Computed values

Formula	Symmetry	Theory	Density of states within about 0.2 eV of the Fermi level [states/eV per atom]
VNbC2	R-3m	DFT (LDA)	0.511
ordered AgGaS₀.₅Se₁.₅	P3m1, trigonal	PBE+D3(BJ)	0.667